{"formula": "bare amorphous InGaZnO4", "case": "C atom (in a molecule with no bond to the surface; bonded to 2 F and 2 C; one of 4 alike) of intact adsorbed octafluorocyclobutane, coverage 0.86 per nm²", "xc": "r2SCAN+rVV10", "remark": "one small patch, and a learned potential made the glass", "shortest C–F bond [Å]": 1.32, "longest C–F bond length [Å]": 1.35, "bond length d(C-C) [Å]": 1.58, "height h above the top non-H atom of the adsorbate-free slab [Å]": 1.0}